Simulation summary

According to r2SCAN-D4//rev-vdW-DF2, solid Hf2(C6H15NSi)2(NMe2)4 (C6H15NSi has SMILES CC(C)(C)[Si](C)(C)[N-2]) (crystalline molecular solid, P21/c symmetry, primitive-cell Z = 2) (remark: the same calculation in rev-vdW-DF2 missed its lab check on differences between like compounds; melting and decomposition are ignored; this method overstates metal-organics' vapor pressures, on average over tenfold) has a common logarithm of the equilibrium vapor pressure in Pa at 25 °C of -3.0, a common logarithm of the equilibrium vapor pressure in Pa at 125 °C of 2.8, a common logarithm of the equilibrium vapor pressure in Pa at 175 °C of 4.7, a common logarithm of the equilibrium vapor pressure in Pa at 225 °C of 6.3 and a T_sub at a vapor pressure of 1 Torr of 383 K.
According to rev-vdW-DF2, solid Ti(C6H10NO2)2(OtBu)2 (C6H10NO2 has SMILES CC([O-])=CC(=O)N(C)C) (crystalline molecular solid, C2/c symmetry, primitive-cell Z = 2) (remark: this method missed its lab check on differences between like compounds; melting and decomposition are ignored; this method overstates metal-organics' vapor pressures, on average over tenfold; this functional's sublimation energies depend on the pseudopotentials) has a common logarithm of the equilibrium vapor pressure in Pa at 25 °C of -5.8, a common logarithm of the equilibrium vapor pressure in Pa at 100 °C of -0.6, a common logarithm of the equilibrium vapor pressure in Pa at 150 °C of 1.9, a common logarithm of the equilibrium vapor pressure in Pa at 200 °C of 3.8 and a T_sub at a vapor pressure of 1 Torr of 429 K.
At the r2SCAN-D4//rev-vdW-DF2 level, solid Hf(C9H19O4Si2)2(OSiMe3)2 (C9H19O4Si2 has SMILES C[Si](C)(C)OC(=O)C=C([O-])O[Si](C)(C)C) (molecular solid, C2/c, 2 f.u. per primitive cell, assumed isostructural with the zirconium analogue) (remark: the same calculation in rev-vdW-DF2 missed its lab check on differences between like compounds; melting and decomposition are ignored; this method overstates metal-organics' vapor pressures, on average over tenfold) shows a common logarithm of the equilibrium vapor pressure in Pa at 25 °C of -2.7, a common logarithm of the equilibrium vapor pressure in Pa at 100 °C of 2.3, a common logarithm of the equilibrium vapor pressure in Pa at 150 °C of 4.7, a common logarithm of the equilibrium vapor pressure in Pa at 200 °C of 6.6 and a T_sub at a vapor pressure of 1 Torr of 369 K.
At the PBE0-D4//rev-vdW-DF2 level, solid Nd(C12H22NO2)3 (C12H22NO2 has SMILES CCC(C=C([O-])C(C)(C)C)=NCCOC) (crystalline molecular solid, P-1 symmetry, primitive-cell Z = 2) (remark: the same calculation in rev-vdW-DF2 missed its lab check on differences between like compounds; melting and decomposition are ignored; this method overstates metal-organics' vapor pressures, on average over tenfold) shows a common logarithm of the equilibrium vapor pressure in Pa at 25 °C of -6.0, a common logarithm of the equilibrium vapor pressure in Pa at 225 °C of 4.3, a common logarithm of the equilibrium vapor pressure in Pa at 275 °C of 5.6, a common logarithm of the equilibrium vapor pressure in Pa at 325 °C of 6.8 and a T_sub at a vapor pressure of 1 Torr of 436 K.
At the rev-vdW-DF2 level, solid Pb(C4H10NS)2 (C4H10NS has SMILES CN(C)CC[S-]) (molecular crystal, space group P212121, 4 formula units per primitive cell) (remark: this method missed its lab check on differences between like compounds; melting and decomposition are ignored; this method overstates metal-organics' vapor pressures, on average over tenfold; this functional's sublimation energies depend on the pseudopotentials) shows a common logarithm of the equilibrium vapor pressure in Pa at 25 °C of -5.4, a common logarithm of the equilibrium vapor pressure in Pa at 125 °C of 0.1, a common logarithm of the equilibrium vapor pressure in Pa at 175 °C of 1.9, a common logarithm of the equilibrium vapor pressure in Pa at 225 °C of 3.3 and a T_sub at a vapor pressure of 1 Torr of 456 K.
At the PBE0-D4//rev-vdW-DF2 level, solid CdBr2 (layered structure, space group R-3m, 1 formula unit per primitive cell) (remark: the same calculation in rev-vdW-DF2 missed its lab check on differences between like compounds; melting and decomposition are ignored; the volume may be wrong, to judge by measurements) shows a common logarithm of the equilibrium vapor pressure in Pa at 25 °C of -15.6, a common logarithm of the equilibrium vapor pressure in Pa at 350 °C of -0.4, a common logarithm of the equilibrium vapor pressure in Pa at 400 °C of 0.6, a common logarithm of the equilibrium vapor pressure in Pa at 450 °C of 1.4 and a T_sub at a vapor pressure of 1 Torr of 767 K.
At the r2SCAN-D4//rev-vdW-DF2 level, solid Ga2(C7H13N2)2(Me)4 (C7H13N2 has SMILES CC(C)[N-]C1=NCCC1) (molecular solid, P21/c, 2 f.u. per primitive cell, assumed isostructural with the aluminum analogue) (remark: the same calculation in rev-vdW-DF2 missed its lab check on differences between like compounds; melting and decomposition are ignored; this method overstates metal-organics' vapor pressures, on average over tenfold) shows a common logarithm of the equilibrium vapor pressure in Pa at 25 °C of -0.8.
At the rev-vdW-DF2 level, solid Fe(C5H4Cl)2 (C5H4Cl has SMILES Clc1cc[cH-]c1) (crystalline molecular solid, C2/c symmetry, primitive-cell Z = 2) (remark: this method missed its lab check on differences between like compounds; melting and decomposition are ignored; this method overstates metal-organics' vapor pressures, on average over tenfold; this functional's sublimation energies depend on the pseudopotentials) shows a common logarithm of the equilibrium vapor pressure in Pa at 25 °C of -0.8, a common logarithm of the equilibrium vapor pressure in Pa at 50 °C of 0.5, a common logarithm of the equilibrium vapor pressure in Pa at 100 °C of 2.5, a common logarithm of the equilibrium vapor pressure in Pa at 150 °C of 4.1 and a T_sub at a vapor pressure of 1 Torr of 362 K.
According to r2SCAN+rVV10//rev-vdW-DF2, solid Sn3(Me)6S3 (crystalline molecular solid, P21/c symmetry, primitive-cell Z = 8) (remark: the same calculation in rev-vdW-DF2 missed its lab check on differences between like compounds; melting and decomposition are ignored) has a common logarithm of the equilibrium vapor pressure in Pa at 25 °C of -2.9, a common logarithm of the equilibrium vapor pressure in Pa at 75 °C of -0.1, a common logarithm of the equilibrium vapor pressure in Pa at 125 °C of 2.0, a common logarithm of the equilibrium vapor pressure in Pa at 175 °C of 3.7 and a T_sub at a vapor pressure of 1 Torr of 400 K.
At the r2SCAN+rVV10//rev-vdW-DF2 level, solid Ti(C9H19O4Si2)2(OSiMe3)2 (C9H19O4Si2 has SMILES C[Si](C)(C)OC(=O)C=C([O-])O[Si](C)(C)C) (molecular solid, C2/c, 2 f.u. per primitive cell, assumed isostructural with the zirconium analogue) (remark: the same calculation in rev-vdW-DF2 missed its lab check on differences between like compounds; melting and decomposition are ignored) shows a common logarithm of the equilibrium vapor pressure in Pa at 25 °C of -3.1, a common logarithm of the equilibrium vapor pressure in Pa at 75 °C of 0.2, a common logarithm of the equilibrium vapor pressure in Pa at 125 °C of 2.7, a common logarithm of the equilibrium vapor pressure in Pa at 175 °C of 4.6 and a T_sub at a vapor pressure of 1 Torr of 386 K.
At the r2SCAN-D4//rev-vdW-DF2 level, solid Tl(acac) (molecular crystal, space group Iba2, 4 formula units per primitive cell) (remark: the same calculation in rev-vdW-DF2 missed its lab check on differences between like compounds; melting and decomposition are ignored; this method overstates metal-organics' vapor pressures, on average over tenfold; the molecule's bonding changes as it leaves the crystal) shows a common logarithm of the equilibrium vapor pressure in Pa at 25 °C of -3.0, a common logarithm of the equilibrium vapor pressure in Pa at 75 °C of -0.4, a common logarithm of the equilibrium vapor pressure in Pa at 125 °C of 1.6, a common logarithm of the equilibrium vapor pressure in Pa at 175 °C of 3.1 and a T_sub at a vapor pressure of 1 Torr of 416 K.
At the PBE0-D4//rev-vdW-DF2 level, solid In2(C4H11OSi)2(CH2SiMe3)4 (C4H11OSi has SMILES C[Si](C)(C)C[O-], CH2SiMe3 has SMILES C[Si](C)(C)[CH2-]) (molecular crystal, space group P-1, 2 formula units per primitive cell, hypothetical packing copied from the Ga analogue) (remark: the same calculation in rev-vdW-DF2 missed its lab check on differences between like compounds; melting and decomposition are ignored; this method overstates metal-organics' vapor pressures, on average over tenfold; a very soft mode may overstate the entropy and pressure) shows a common logarithm of the equilibrium vapor pressure in Pa at 25 °C of -4.0, a common logarithm of the equilibrium vapor pressure in Pa at 125 °C of 2.3, a common logarithm of the equilibrium vapor pressure in Pa at 175 °C of 4.4, a common logarithm of the equilibrium vapor pressure in Pa at 225 °C of 6.0 and a T_sub at a vapor pressure of 1 Torr of 395 K.
According to r2SCAN+rVV10//rev-vdW-DF2, solid Fe(C6H8P)(C5H5) (C6H8P has SMILES PCc1cc[cH-]c1) (crystalline molecular solid, P21/c symmetry, primitive-cell Z = 4) (remark: the same calculation in rev-vdW-DF2 missed its lab check on differences between like compounds; melting and decomposition are ignored) has a common logarithm of the equilibrium vapor pressure in Pa at 25 °C of -0.8, a common logarithm of the equilibrium vapor pressure in Pa at 75 °C of 1.6, a common logarithm of the equilibrium vapor pressure in Pa at 125 °C of 3.3 and a T_sub at a vapor pressure of 1 Torr of 363 K.
According to rev-vdW-DF2, solid C6H12BNO3 (SMILES C1C[N+]23CCO[B-]2(O1)OCC3) (molecular crystal, space group Pca21, 4 formula units per primitive cell) (remark: this method missed its lab check on differences between like compounds; melting and decomposition are ignored; the molecule's bonding changes as it leaves the crystal; this functional's sublimation energies depend on the pseudopotentials) has a common logarithm of the equilibrium vapor pressure in Pa at 25 °C of -5.3, a common logarithm of the equilibrium vapor pressure in Pa at 150 °C of 0.7, a common logarithm of the equilibrium vapor pressure in Pa at 200 °C of 2.2, a common logarithm of the equilibrium vapor pressure in Pa at 250 °C of 3.5 and a T_sub at a vapor pressure of 1 Torr of 469 K.
At the r2SCAN-D4//rev-vdW-DF2 level, solid Ag3(C5HF6N2)3 (C5HF6N2 has SMILES FC(F)(F)c1cc(C(F)(F)F)[n-]n1) (ordered model of a disordered molecular solid, P-1 symmetry, primitive-cell Z = 2) (remark: the same calculation in rev-vdW-DF2 missed its lab check on differences between like compounds; melting and decomposition are ignored; this method overstates metal-organics' vapor pressures, on average over tenfold; a very soft mode may overstate the entropy and pressure) shows a common logarithm of the equilibrium vapor pressure in Pa at 25 °C of -9.4, a common logarithm of the equilibrium vapor pressure in Pa at 100 °C of -3.1, a common logarithm of the equilibrium vapor pressure in Pa at 150 °C of -0.2, a common logarithm of the equilibrium vapor pressure in Pa at 200 °C of 2.1 and a T_sub at a vapor pressure of 1 Torr of 473 K.
According to rev-vdW-DF2, solid Mg2(C8H11N2)2(tBu)2 (C8H11N2 has SMILES CC(C)N=Cc1ccc[n-]1) (crystalline molecular solid, P-1 symmetry, primitive-cell Z = 1) (remark: this method missed its lab check on differences between like compounds; melting and decomposition are ignored; this method overstates metal-organics' vapor pressures, on average over tenfold; this functional's sublimation energies depend on the pseudopotentials) has a common logarithm of the equilibrium vapor pressure in Pa at 25 °C of -6.0, a common logarithm of the equilibrium vapor pressure in Pa at 125 °C of 0.1, a common logarithm of the equilibrium vapor pressure in Pa at 175 °C of 2.1, a common logarithm of the equilibrium vapor pressure in Pa at 225 °C of 3.7 and a T_sub at a vapor pressure of 1 Torr of 449 K.